Simulation summary

Cd6SSe2Te3 (space group P3m1) by PET-OMAD-S (machine-learned potential) → lowest zone-center optical phonon frequency (negative if imaginary) 18.61 cm-1, κ_l,avg (300 K) 2.651 W/(m·K), phonon thermal conductivity perpendicular to the c-axis at 300 K 2.747 W/(m·K), κ_L along the c axis at 300 K 2.459 W/(m·K), average κ_L at 300 K (isotopically pure) 2.688 W/(m·K)
GeO8Zr3 (space group C2/m) by DFT-r2SCAN → lowest zone-center optical phonon frequency (negative if imaginary) 65.33 cm-1
HfTi2InB (space group P4/mmm) by DFT-r2SCAN → lowest zone-center optical phonon frequency (negative if imaginary) 111.0 cm-1
AlO4P (space group F-43m), on the lattice of AlVO4 by PET-OMAD-S (machine-learned potential) → lowest zone-center optical phonon frequency (negative if imaginary) 180.5 cm-1
Ni2ScZr (space group Fm-3m) by DFT-PBEsol → lowest zone-center optical phonon frequency (negative if imaginary) 68.91 cm-1
CdHg6Te7 (space group R3m) by DFT-PBEsol → lowest zone-center optical phonon frequency (negative if imaginary) 13.37 cm-1
Sn6STe5 (space group P-3m1) by N12 → lowest zone-center optical phonon frequency (negative if imaginary) -64.08 cm-1
HfPtSe6Sn (space group R3), +2.4% biaxial strain in the (0001) plane by PET-OMat-S+D3(BJ) (machine-learned potential) → lowest zone-center optical phonon frequency (negative if imaginary) 39.96 cm-1
BeZn2CdTe4 (space group P-42m), on the lattice of BeMgZn2Te4 by DFT-r2SCAN → lowest zone-center optical phonon frequency (negative if imaginary) 48.38 cm-1
cubic perovskite CdCl3Cs, +4.5% biaxial strain in the (001) plane, other dimensions held by DFT-PBEsol → lowest zone-center optical phonon frequency (negative if imaginary) 35.66 cm-1
MgO4Zn3 (space group P-43m) by DFT-r2SCAN → lowest zone-center optical phonon frequency (negative if imaginary) 134.9 cm-1
Sc3As2Se (space group Immm) by MACE-MPA-0 (machine-learned potential) → lowest zone-center optical phonon frequency (negative if imaginary) 100.6 cm-1